PBEsol predicts that tetragonal FeV2InN [P4/mmm] has a K_0 of 206 GPa.
SOGGA gives tetragonal Cu2InGaSe4 [I-4] a K_0 of 26 GPa.
HSE06 gives hexagonal VNi7 [P-6m2] (remark: doubtful: a missing or small moment may come from starting with too little spin, or none) a K_0 of 226 GPa.
PBEsol gives tetragonal La4Tl2O [I4/mmm] a K_0 of 59 GPa.
SevenNet-l3i5 (machine-learned potential) predicts that CoAl2SO8 [Cmmm] has a K_0 of 159 GPa.
HSE06 gives Ta2Nb3Pt [Cmmm] a K_0 of 213 GPa.
rVV10 predicts that tetragonal Mn4Pd3Ni [I4/mmm] has a K_0 of 135 GPa.
PBEsol predicts that hexagonal MgHfTe2 [P63/mmc] has a K_0 of 70 GPa.
PET-OMAD-S+D3(BJ) (machine-learned potential) predicts that trigonal Sb4TeSe3Cl4 [P3m1] has a K_0 of 30 GPa.
Experiment gives GaN (hexagonal, P63mc) a bulk modulus of 193 GPa (Voigt average of measured single-crystal stiffnesses). r2SCAN gives zinc-blende GaN [F-43m] a K_0 of 196 GPa.
SevenNet-0 (machine-learned potential) predicts that rhombohedral Mn3NiSi4 [R3] has a K_0 of 173 GPa.
MACE-MPA-0 (machine-learned potential) predicts that La4Co2Cu [R-3m] has a K_0 of 51 GPa.
PBEsol predicts that hexagonal CaAs [P-62m] has a K_0 of 50 GPa.
PBEsol gives tetragonal CoPdAs [P4/nmm] a K_0 of 189 GPa.
PBEsol gives cubic UIr3 [Pm-3m] a K_0 of 300 GPa.
PET-MAD-S 1.6 (machine-learned potential) predicts that rhombohedral BaCaPCl [R3m] has a K_0 of 33 GPa.
PBEsol gives trigonal CsCdInCl6 [P312] a K_0 of 17 GPa.
PBEsol predicts that KCd2InS4 [I-42m] has a K_0 of 35 GPa.
PET-MAD-S 1.6 (machine-learned potential) predicts that trigonal MgSnH6 [P312] has a K_0 of 32 GPa.
MACE-MPA-0 (machine-learned potential) gives monoclinic Ag3Cd2SbO6 [C2/m] (on the lattice of Ag3Cd2BiO6) a K_0 of 75 GPa.
PBEsol gives rhombohedral CsRb3Gd4S8 [R-3m] (on the lattice of CsRb3Gd4Se8) a K_0 of 26 GPa.
PET-OMAD-S (machine-learned potential) predicts that tetragonal SrLi2InGe [I4mm] has a K_0 of 28 GPa.
r2SCAN predicts that trigonal TiPd2O6 [P-31m] (on the lattice of ZrPd2O6) has a K_0 of 153 GPa.
optPBE-vdW gives hexagonal CsSnSb [P63mc] a K_0 of 20 GPa.